First-principles data

Calculations on PuPb (space group Cmmm) with MACE-MPA-0 (machine-learned potential) yield a VRH shear modulus G of 26.50 GPa, a Hill-averaged Young's modulus of 69.48 GPa, a highest Gamma-point phonon wavenumber of the calculated cell of 99.71 cm-1, a Poisson's ratio from the Hill-averaged bulk and shear moduli of 0.311, a polycrystalline longitudinal sound velocity of 2.682 km/s and a transverse wave speed cT in a polycrystalline solid of 1.405 km/s.
With MGGAC, we obtain for Mn2FeSi (space group I4/mmm, #139) a net magnetization of 1.58 μB/atom.